Calculated properties

(010)-oriented In2AlAs3 surface (space group Imm2, orthorhombic), film thickness 18.9 Å | DFT-PBEsol | surface energy: 0.6 J/m2
(0001)-oriented hcp Mn surface (space group P63/mmc, hexagonal), film thickness 16.1 Å | DFT-PBEsol (remark: doubtful) | surface energy: 3.0 J/m2
(010)-oriented TaW6 surface (space group Fmmm, orthorhombic), film thickness 6.7 Å | EAM (force field) | surface energy: 2.5 J/m2
(11-20)-oriented MgZnSSe surface (space group P3m1, trigonal), film thickness 8.1 Å | PET-MAD-S 1.6 (machine-learned potential) | surface energy: 0.4 J/m2